Computed values

## wurtzite AlN in P63mc, hexagonal, beryllium on the aluminum site neighboring a nitrogen vacancy, charge -1, spin 1/2, about Cs symmetry, nucleus: N with 4 Al at 1.86 to 1.94 Å, 4.78 Å from the atom with the most spin, mean of 2 alike
DD-PBE0 on HSE06 geometries results
a_iso(¹⁴N): 25.4 MHz
dipolar hyperfine coupling T of ¹⁴N (A∥ = A_iso + 2T): 1.94 MHz
∫(ρ↑ − ρ↓) dV over the atom's Voronoi cell: 0.050 electrons

## h-BN in P63/mmc, hexagonal, magnesium on the boron site neighboring oxygen on the nitrogen site, at the measured lattice, charge -1, spin 1/2, about Cs symmetry, nucleus: N with 3 B at 1.44 to 1.51 Å and 1 Mg at 2.29 Å, 1.51 Å from the atom with the most spin
DD-PBE0 on HSE06 geometries results
a_iso(¹⁴N): 19.1 MHz
dipolar hyperfine coupling T of ¹⁴N (A∥ = A_iso + 2T): 2.06 MHz
∫(ρ↑ − ρ↓) dV over the atom's Voronoi cell: 0.047 electrons

## α-GaN, germanium on the gallium site neighboring lithium on the gallium site, charge 0, spin 1/2, about Cs symmetry, nucleus: N with 4 Ga at 1.95 Å, 2.99 Å from the atom with the most spin
HSE06 results
a_iso(¹⁴N): 3.98 MHz
dipolar hyperfine coupling T of ¹⁴N (A∥ = A_iso + 2T): 2.57 MHz
e²Qq/h (¹⁴N): 0.29 MHz
nuclear quadrupole coupling asymmetry η: 0.33
∫(ρ↑ − ρ↓) dV over the atom's Voronoi cell: 0.045 electrons
local s-channel spin population (PAW-sphere projection): 0.002 electrons